{"formula": "ZrTi2Sb", "sg": "Cmcm", "case": "(131) surface", "xc": "r²SCAN", "vacuum work function [eV]": 4.03}
{"formula": "BaMgZn2(1 0 1)", "sg": "Pnma", "xc": "r²SCAN", "γ_surf [J/m^2]": 0.51}
{"formula": "SrCu3Sn4O12", "sg": "Im-3", "xc": "Meep, on r2SCAN+U with the gap of HSE06", "wire-grid polarizer extinction ratio at 365 nm [dB]": 0.1, "365 nm transmittance as a wire-grid polarizer [%]": 96}
{"formula": "Mn7InN2", "sg": "P4/mmm", "xc": "r²SCAN", "cell volume per atom [A^3/atom]": 13.0}
{"formula": "VSe5", "sg": "Cmcm", "xc": "r2SCAN+rVV10", "D_calc [g/cc]": 5.17, "formation energy with respect to competing phases [meV/atom]": 15, "cohesive energy Ec [eV/atom]": 3.49, "density of states at the Fermi level [per eV per atom]": 0.02}
{"formula": "wolframite-type MgWO4", "xc": "r2SCAN+U", "static εr": 13.3, "experiment": "static permittivity = 18 (298 K, eps11 component, 5-500 kHz)"}
{"formula": "Ti4Cd3", "sg": "I4/mmm", "xc": "GGA-PBEsol", "D_calc [g/cc]": 7.06, "formation energy with respect to competing phases [meV/atom]": 44, "density of states at the Fermi level [per eV per atom]": 0.87}
{"formula": "MgHg4Te5", "sg": "I-4", "case": "temperature: 300", "xc": "HSE06", "component of the lattice thermal conductivity tensor along c at room temperature (DFT-HSE06, BTE) [W/(m·K)]": 1.03}
{"formula": "Li2Ti3O6", "sg": "Fddd", "xc": "r²SCAN", "E_form [eV/atom]": -2.99}
{"formula": "TiSn2O4", "sg": "P42/mbc", "case": "temperature: 300, mass of: Sn, mass: 40.0", "xc": "Boltzmann equation in r2SCAN+U, with Sn's mass set to 40", "orientation-averaged phonon thermal conductivity at room temperature from the Boltzmann transport equation using r²SCAN+U and a modified mass for one element [W/(m·K)]": 5.40, "largest eigenvalue of the κl tensor at room temperature (Peierls–Boltzmann equation, r2SCAN+U, mass of one species rescaled) [W/(m·K)]": 8.30, "minimum over directions of the lattice thermal conductivity κl at room temperature from r2SCAN+U Boltzmann transport with mass substitution on one element [W/(m·K)]": 3.95, "ratio of highest to lowest directional lattice thermal conductivity at room temperature from the Boltzmann transport equation with r2SCAN+U and a modified atomic mass for one element": 2.10, "isotopically pure κ_lat at room temperature (orientational average, phonon BTE, r²SCAN+U, mass substitution on one element) [W/(m·K)]": 5.45, "average phonon linewidth-to-frequency ratio at room temperature from the r2SCAN+U Boltzmann transport equation with the mass of one element modified [%]": 4.23}
{"formula": "AgInTe2", "sg": "I-42d", "xc": "r2SCAN+rVV10", "D_calc [g/cc]": 5.92, "formation energy with respect to competing phases [meV/atom]": -26, "cohesive energy Ec [eV/atom]": 3.01, "experiment": "density = 6.12 g/cm³ (chalcopyrite, X-ray), cohesive energy = 2.68 eV per atom (heat of atomization)"}
{"formula": "TiIr3Al2(10-12)", "sg": "P-3m1", "xc": "r²SCAN", "γ_surf [J/m^2]": 1.83}
{"formula": "Sr4GaSi3", "sg": "Pmm2", "xc": "r2SCAN+rVV10", "bulk modulus K [GPa]": 45}
{"formula": "AgMg2GaTe4", "sg": "I-4", "xc": "HSE06", "cell volume per atom [A^3/atom]": 32.3}
{"formula": "Ga2GeO5", "sg": "P21/c", "xc": "HSE06", "calculated smallest direct gap [eV]": 4.52, "calculated E_gap with SO coupling [eV]": 4.52}
{"formula": "CrRuP", "sg": "Pnma", "xc": "r²SCAN", "net magnetization [μB/atom]": 0.00}
{"formula": "Cd2Ge2AsP3", "sg": "C2", "xc": "r2SCAN, from the elastic constants", "longitudinal sound velocity vl (polycrystalline average) [km/s]": 4.98, "vt (polycrystal) [km/s]": 2.76, "Debye characteristic temperature from elastic data [K]": 318}
{"formula": "BeSiAsP", "sg": "Cc", "xc": "r²SCAN", "shear modulus G [GPa]": 70, "elastic modulus [GPa]": 168}
{"formula": "Zn5SeS4", "sg": "I-4m2", "xc": "G₀W₀@r2SCAN, with spin-orbit coupling where it matters, averaged at 300 K, over all directions", "mean effective mass of conduction electrons from one-shot GW [mₑ]": 0.19}
{"formula": "Ag4Zn3(1 0 7)", "sg": "I4/mmm", "xc": "r²SCAN", "vacuum work function [eV]": 4.61}
{"formula": "Ca2Au7Al3", "sg": "P-6m2", "xc": "r²SCAN", "D_calc [g/cc]": 10.69, "formation energy with respect to competing phases [meV/atom]": 132, "cohesive energy Ec [eV/atom]": 3.75, "density of states at the Fermi level [per eV per atom]": 0.43}
{"formula": "CsAu2Sn2(1 0 0)", "sg": "C2/m", "xc": "r²SCAN", "vacuum work function [eV]": 1.68}
{"formula": "Cu2NiSiO5", "sg": "C2/m", "case": "temperature: 300", "xc": "Boltzmann equation in the hybrid HSE06", "mode-averaged relative phonon linewidth ⟨Γ/ω⟩ (HSE06 + BTE, 300 K) [%]": 2.92, "ratio of coherences' conductivity κC to total lattice thermal conductivity at room temperature (Boltzmann equation, HSE06) [%]": 8.79}
{"formula": "SnGe3Te4", "sg": "R3m", "xc": "Boltzmann equation in r2SCAN+rVV10", "fraction of the phonon thermal conductivity carried by interband tunneling at room temperature (r2SCAN BTE) [%]": 8.00, "κL,max/κL,min at room temperature (r2SCAN, BTE)": 1.23, "r2SCAN BTE phonon thermal conductivity κph in the direction of poorest heat conduction at room temperature [W/(m·K)]": 2.03, "mean ratio of phonon line width to phonon frequency at room temperature (DFT-BTE, r2SCAN) [%]": 2.10, "average lattice thermal conductivity at room temperature (r2SCAN+rVV10) [W/(m·K)]": 2.35}